Compound	Space group	Case	Method	Result
Y5Ge3O	P63/mcm	La incorporated on the Y sublattice (La_{Y}) (8-fold site), 1 of 20 replaced	r2SCAN+SOC	density of states within about 0.4 eV of the Fermi energy 0.381 states/eV per atom
Ti6TlSnC2	Fm-3m	-	vdW-DF-cx	density of states within about 0.4 eV of the Fermi energy 0.882 states/eV per atom; polycrystalline shear modulus in the Voigt-Reuss-Hill approximation 78.12 GPa; Hill Young's modulus E_H 201.0 GPa; mixing energy relative to Ti3SnC and Ti3TlC in the Pm-3m structure -9.718 meV/atom; ν_H 0.286; polycrystalline longitudinal sound velocity 6.106 km/s
La2O	P4/mmm	neutral La vacancy (V_{La}) (14-fold site), calculated in a cell of 24 atoms	hybrid DFT (HSE06)	density of states within about 0.4 eV of the Fermi energy 0.747 states/eV per atom
Zr2PtPdAl2	P-6m2	neutral Zr vacancy (V_{Zr}), calculated in a cell of 36 atoms	DFT (LDA)	density of states within about 0.4 eV of the Fermi energy 0.628 states/eV per atom